tetragonal AgLi$_{2}$AsS$_{4}$ (I$\bar{4}$2m), (100) slab, 8.3 Å thick by GAM -> CBM depth below vacuum 4.73 eV